Cl6 Rb1 Sr1 Y1 in P-31c by r²SCAN+rVV10 → mean Bader basin volume (Rb) 29.1 Å³, mean Bader basin volume (Sr) 19.0 Å³, mean Bader basin volume (Y) 13.9 Å³, mean Bader basin volume (Cl) 37.9 Å³
ordered PtGa0.5Al1.5 in Pmc21 by r2SCAN → interband ε2 (3 eV) 15, interband ε2 (5 eV) 9.0
Zr5Co2Bi2 in Cmce by r2SCAN → states at Fermi level with spin-orbit coupling 0.73 per eV per atom
Cd1 Ni1 in Fd-3m by r2SCAN (remark: metallic, and in good metals electrons carry most of the heat) → bulk over shear modulus 2.52, longitudinal sound speed 4.18 km/s, transverse sound speed 2.13 km/s, mean sound speed 2.38 km/s, Debye temperature 286 K, minimum lattice thermal conductivity 0.76 W/(m K)